Calculated properties

Compound  Symmetry  System  Method  Remark  Result
gaseous EtCOMe  -  name: 2-butanone  binary-encounter-Bethe (BEB) theory on G0W0 levels//ωB97X-D3(BJ)  this method missed its lab check  maximum total ionisation cross section by electron impact 12.3 Å²
dissociation of adsorbed SiH3CH3 into adsorbed SiH2CH3 and adsorbed H on the Si-terminated (011) surface of IrSi (b < a < c setting) precovered with 5.1 F per nm²  -  1.57 nm² of surface per periodic cell  harmonic transition-state theory on optB88-vdW//rev-vdW-DF2  the same calculation in rev-vdW-DF2 missed its lab check on clean surfaces' barriers  log10 of the reverse reaction rate per site in s⁻¹ at unit coverages and 300 °C 0.0
reaction Al(iPr-amd)I* → Al(iPr-amd)* + I* on Al-terminated Ni2Al3(10-11)  -  iPr-amd: N,N'-diisopropylacetamidinate  optB88-vdW//rev-vdW-DF2  the same calculation in rev-vdW-DF2 missed its lab check  transition-state energy relative to the adsorbed reactant 0.52 eV
Hf0.5Zr0.5O2 (polar orthorhombic Pca2₁) doped with La on 12.5% of the cation sublattice and charge-balanced by vacancies on 3.12% of O sites  -  0% biaxially strained (001) film, disorder represented by a single Hf14Zr14La4O62 SQS, concerted polarization flip along the tetragonal pathway  r2SCAN+rVV10  not checked against measurements; the tetragonal structure is distorted; the reversed state isn't stable  barrier to the t-phase 8.6 meV per formula unit
2H-aluminum nitride  -  vacancy–Ge defect pair (V_Al–Ge_Al), Q = 0, S = 1, ~C1  HSE06 hybrid DFT  -  total spin-up minus spin-down population of the Al atoms 0.01 electrons; total spin-up minus spin-down population of the Ge atoms 0.00 electrons; total spin-up minus spin-down population of the N atoms 1.99 electrons
parallel bilayer of CdCl2 on ZrSe2 with its upper layer shifted 5/12 of the cell's long diagonal from AbC CaB stacking  -  site labels read bottom to top with capitals for anions, layers strained to one common lattice, AbC AbC stacking at 1/3  r2SCAN+rVV10  not checked against measurements  E_rel (reference: AbC AbC stacking) 9.01 meV per unit cell; distance from the top atomic plane of the lower layer to the bottom atomic plane of the upper layer 3.146 angstrom; dipole potential step (upper vacuum relative to lower vacuum) 65.2 mV
molybdenum monocarbide  P-6m2, No. 187  solute Ca atoms, chemical-potential range limited by precipitation of the pure elements or by vacancies forming spontaneously, without other compounds as competing phases  r2SCAN meta-GGA  this method missed its lab check; this route is in doubt  equilibrium activation energy Q for diffusion via Mo vacancies in the Mo-rich limit, measured from its lowest-energy site 8.24 eV; Q (V_Mo mechanism, equilibrium, C-rich, from the most stable site) 7.81 eV
the reaction Al(CH3CH(CH2)CH3)3Cl* + NiCl* → Al(CH3CH(CH2)CH3)2Cl* + Ni(CH3CH(CH2)CH3)Cl* on Al-terminated NiAl(100)  -  -  rev-vdW-DF2  -  Al-C separation at the saddle point for the dissociating bond 2.40 angstrom; C-Ni separation at the saddle point for the nascent bond 2.18 angstrom; transition-state imaginary-mode wavenumber with immobile slab atoms, sign dropped 203 cm^-1; net adsorbate charge at the transition state from Bader analysis -2.42 e; ZPE correction to Ea,fwd 0.01 eV